Simulation summary

rev-vdW-DF2 run on the reaction Ru(CH2C(CH)CH2)(cymene)* → Ru(cymene)* + CH2C(CH)CH2* on Ru(0001), cymene: p-cymene (remark: this method missed its lab check) finished: activation energy from the adsorbed reactant = 0.38 eV